Simulation summary

When a (112̄0)-oriented surface of Sn₅C₄Ge [R3m] (3.7 Å slab) is calculated with DFT (PBEsol), the E_vac − E_CBM is 4.24 eV.
We ran SevenNet-l3i5 (machine-learned potential) on CaMnFeAs₂ [I4̄m2] (remark: doubtful: it relaxed to a cell whose proportions differ from the given one's by over 8%) and found that its lowest q = 0 optical phonon frequency ν_opt (minus sign if imaginary) is 110.7 cm^-1.
We ran PW91 on a (112̄0)-oriented surface of Fe₂Ni₂AsP [R3̄m] (5.6 Å slab) and found that its electronic density of states near the Fermi level (within about 0.2 eV) is 0.848 states/eV per atom, its spin polarization around the Fermi energy is -36.86 % and its largest atomic spin magnetic moment is 2.256 Bohr magnetons.
We ran DFT (PBEsol) on a (112̄0)-oriented surface of ZrSiC₂ [P3m1] (5.0 Å slab) and found that its surface energy per unit area is 1.77 J m⁻².
We ran r2SCAN meta-GGA on Co2NiSi6 [I4/mmm] and found that its average volume per atom is 12.6 Å³ per atom.
When a (100) film of ZrO2 (about 8 Å thick, with Se for the outermost O) is calculated with r²SCAN+rVV10 (remark: doubtful: the cells may differ in a second way, such as a distortion that only some of them made, so their differences needn't come from the stated change), the E_vac − E_CBM is 4.61 eV.
When a (001)-oriented surface of rutile iridium oxide (4.8 Å slab) is calculated with DFT (PBEsol), the work function φ is 4.92 eV.
When Be₆P₂BiAs [Fmm2] is calculated with SevenNet-0 (machine-learned potential), the B0 is 82 GPa.
We ran Stillinger-Weber (force field) on CdHgTe₂ [P4̄m2] and found that its elastic Debye temperature θD is 161.3 K.
We ran DFT-LDA on the (010) surface of WMoSi4 [Cmmm] (7.9 Å film) (remark: doubtful: it includes the strain energy of another functional's geometry) and found that its surface energy per unit area is 2.64 J m⁻².
We ran MACE-MPA-0 (machine-learned potential) on SnPbFeTaO6 [F-43m] (remark: not the ground state; doubtful: the cell and its end members may not have kept one structure) and found that its E_mix (ref. Pb₂FeTaO₆ and Sn₂FeTaO₆, both Fm3̄m) is -0.277 meV per atom.
We ran DFT (PBEsol) on a (0001)-cut slab of vanadium disilicide (VSi₂) (about 8 Å thick, with tantalum in place of the outermost vanadium) (remark: doubtful) and found that its electronic density of states near the Fermi level (within about 0.2 eV) is 0.745 states/eV per atom.
We ran DFT (PBE) on a (110)-oriented surface of indium bismuthide (InBi) [F4̄3m] (4.8 Å slab) and found that its theoretical band gap is 0.75 eV.
When a 2D form of Bi₃SbSe₆ is calculated with HSE06@PBE (remark: doubtful), the E_vac − E_VBM is 6.02 eV.
We ran PBE+D3(BJ) on a 2D form of Ga₂TeSe [R3m] (3-layer slab) (remark: doubtful) and found that its E_vac − E_CBM is 4.83 eV.
We ran DFT (PBE) on a (0001)-oriented surface of Co₃Ir [P6₃/mmc] (4.1 Å slab) and found that its electronic density of states near the Fermi level (within about 0.2 eV) is 1.044 states/eV per atom, its spin polarization around the Fermi energy is -19.30 % and its largest atomic spin magnetic moment is 1.799 Bohr magnetons.